Simulation summary

- TaNiAl2 (P4/mmm): HSE06 hybrid DFT theoretical band-gap energy 0.00 eV
- (110)-oriented HgGeSe surface (Pmn2$_1$), film 16.6 angstroms in thickness: HSE06 hybrid DFT theoretical band-gap energy 0.24 eV